Task: estimate the r2SCAN+rVV10 result for the reaction MoCl5 → MoCl4* + Cl* at a full inhibitor layer of butanethiol (bound by BuSH + F* → C4H9S* + HF; 4.2 per nm²), less one molecule per cell, on F-terminated amorphous HfO2 (6.7 F nm⁻²) (1.19 nm² cell) (remark: not checked against measurements; one patch of a glass that a learned potential made; the slab has a lower form).
Answer: apparent activation energy relative to the separated reactants 0.13 eV, transition-state energy relative to the adsorbed state 1.23 eV and inhibitor-induced shift in transition-state energy (inhibited minus uninhibited surface, each at its best site) 1.85 eV

Task: estimate the optB88-vdW//r2SCAN+rVV10 result for the reaction [C5H14NSi]* + HfCp2Me2 → Me* + [C5H14NSi]Hf(C5H5)2Me* (HfCp2Me2 = bis(cyclopentadienyl)dimethylhafnium) at a full inhibitor layer of (dimethylamino)trimethylsilane (bound by SiMe3(NMe2) → SiC5H14N* + ½ H2; 1.9 per nm²), less one molecule per cell, on bare Ru(0001) surface (1.57 nm² cell) (remark: not checked against measurements; from a constrained structure, not a true saddle).
Answer: apparent activation energy relative to the separated reactants 1.11 eV and transition-state energy relative to the adsorbed state 2.13 eV

Q: What does RPBE//r2SCAN+rVV10 give for the reaction Ru(tmm)(CO)3 → C7H5O3Ru* + H* (by C-H scission; Ru(tmm)(CO)3 = tricarbonyl(trimethylenemethane)ruthenium) on bare Cu(100) surface (1.01 nm² cell) (remark: r2SCAN+rVV10 missed its lab check on barriers)?
A: The apparent activation energy relative to the separated reactants is 2.41 eV.

Q: What does r2SCAN+rVV10 give for the reaction MoO2Cl2 → MoO2Cl* + Cl* at a full inhibitor layer of 1,3-diisopropylimidazol-2-ylidene (bound by IiPr → C9H15N2* + ½ H2; 1.7 per nm²), less one molecule per cell, on clean TiN(100) (1.78 nm² cell) (remark: not checked against measurements; its electronic state is in doubt)?
A: The apparent activation energy relative to the separated reactants is -4.25 eV, the transition-state energy relative to the adsorbed state is 0.89 eV, the inhibitor-induced shift in transition-state energy (inhibited minus uninhibited surface, each at its best site) is -0.30 eV and the reaction energy from the separated reactants to the adsorbed products is -4.56 eV.

Q: What does rev-vdW-DF2//r2SCAN+rVV10 give for the reaction MoCl5 → MoCl4* + Cl* at a full inhibitor layer of (dimethylamino)dimethyl(3,3,3-trifluoropropyl)silane (bound by SiMe2(C2H4CF3)(NMe2) → SiC6H13NF3* + CH3*; 1.3 per nm²), less one molecule per cell, on bare W(110) surface (1.48 nm² cell) (remark: not checked against measurements; a higher saddle may lie on the way; an unconfirmed saddle)?
A: The apparent activation energy relative to the separated reactants is -5.66 eV, the transition-state energy relative to the adsorbed state is 0.22 eV and the inhibitor-induced shift in transition-state energy (inhibited minus uninhibited surface, each at its best site) is 0.47 eV.